Simulation summary

Pb2TiO4 in #139
functional: r2SCAN
volume: 14.0 Å³/atom

Ag2HgTeI2 in Cmc21
functional: HSE06 with spin-orbit coupling
band gap with spin-orbit coupling in HSE06: 2.08 eV
spin splitting at the valence edge in HSE06: 63 meV
spin splitting at the conduction edge in HSE06: 27 meV
Rashba coefficient of the conduction edge in HSE06: 0.28 eV Å
share of the conduction edge's spins on one axis in HSE06: 88 %
overall share of the conduction edge's spins on one axis in HSE06: 88 %

K6CdTe4 in #186
functional: r2SCAN
least principal strain coefficient in a field along the polar axis: -12.9 pC/N
largest coupling of a shear thickness vibration: 12.1 %
largest transverse coefficient e31,f of a clamped film: 0.37 C/m²
largest harvesting figure e31,f²/ε: 1.8 GPa

YPd6Pb in Fm-3m
functional: PBEsol
phonon-limited resistivity at 300 K: 13.2 μΩ cm

InZrSe2 in #164
functional: r2SCAN
density: 5.90 g/cm³
energy above competing phases: 52 meV/atom
cohesive energy: 4.42 eV/atom
states at Fermi level: 0.40 per eV per atom

dizirconium silicide (Zr2Si) in #140
functional: r2SCAN+rVV10
width of the hyperbolic range of photon energy: 0.00 eV
chroma C*: 4
lightness L*: 76
redness a*: 4
yellowness b*: 0.00
least plasma energy over polarisations: 2.81 eV

Ba2InO3Cl in #129
functional: r2SCAN+rVV10
density: 5.90 g/cm³
energy above competing phases: -31 meV/atom
cohesive energy: 5.08 eV/atom

Ti2O3(C4O4) in #65
functional: r2SCAN+rVV10
static dielectric constant: 22.2

Li2MgBr4 in Pmn21
functional: r2SCAN, quasi-harmonic to first order
mean linear thermal expansion at 300 K by r2SCAN: 32.8 10⁻⁶/K
mean Grüneisen parameter at 300 K by r2SCAN: 0.80
thermal pressure coefficient at 300 K by r2SCAN: 1.05 MPa/K

Cs2AlH5 in #123
functional: B3LYP
computed least direct gap: 4.03 eV
density: 2.96 g/cm³

AgBiPo2 in #166
functional: r2SCAN+rVV10
density: 9.83 g/cm³
energy above competing phases: 42 meV/atom
cohesive energy: 2.71 eV/atom
states at Fermi level: 0.16 per eV per atom

RbNbOI4 in #5
functional: r2SCAN
density-of-states mass of the electrons: 2.54 mₑ
electron mass in the lightest direction: 0.80 mₑ
electron mass in the heaviest direction: 5.19 mₑ
electrons' distance to the next band at their edge: 0.91 eV
density-of-states mass of the holes: 3.04 mₑ
hole mass in the lightest direction: 0.42 mₑ

LiPdCu in #65
functional: PBE
net magnetic moment: 0.00 μB/atom

KVTeO6 in #5
functional: r2SCAN
density: 4.18 g/cm³
cohesive energy: 4.61 eV/atom

cubic copper(I) nitride
functional: r2SCAN
formation energy: 0.24 eV/atom
measured: formation enthalpy = 17.8 kcal/mol, or 0.193 eV/atom (298 K)

Ge4Ir6As4S9 in Cmc21
functional: HSE06
computed band gap: 1.76 eV

La5Ge3P in P63/mcm
functional: r2SCAN+rVV10
formation energy: -1.07 eV/atom

La2YbRu2 in #65
functional: PBE
computed band gap: 0.00 eV

CsAgTeBr in #129
functional: PBEsol, Reuss's bound at 300 K
Reuss bulk modulus at 300 K by PBEsol: 17.5 GPa

RaPbF6 in #148
functional: r2SCAN
highest vibration at Γ, without the longitudinal shift: 511 cm⁻¹
frequency of the strongest Raman line: 511 cm⁻¹
scattering efficiency of the strongest Raman line above 50 cm⁻¹: 222.9 10⁻⁹ per cm and steradian
scattering efficiency of all the Raman lines above 50 cm⁻¹, longitudinal ones aside: 349.8 10⁻⁹ per cm and steradian
share of the strongest Raman line in the area of all above 50 cm⁻¹, longitudinal ones aside: 64 %

CsNaSb2S4 in #13
functional: r2SCAN+rVV10
energy above competing phases: 29 meV/atom

Mg2Pd in I4/mmm
functional: r2SCAN
phonon-limited resistivity at 300 K along the best direction: 4.87 μΩ cm
ratio of the highest to the lowest resistivity by direction: 1.15
phonon-limited resistivity at 77 K by Ziman's formula in r2SCAN: 0.91 μΩ cm
rise of the phonon-limited resistivity with temperature at 300 K in r2SCAN: 0.359 % per K
Drude lifetime of the electrons at 300 K in r2SCAN: 18.4 fs
plasma energy in r2SCAN: 7.23 eV

CsYHg4 in #191
functional: PBEsol
resistivity at 300 K of a square wire 8 nm wide: 80.0 μΩ cm

Na8Ga26N25 in P3m1, wavelength: 1064, thickness: 10
functional: r2SCAN, from the optical spectrum
plasma energy of the free electrons: 2.43 eV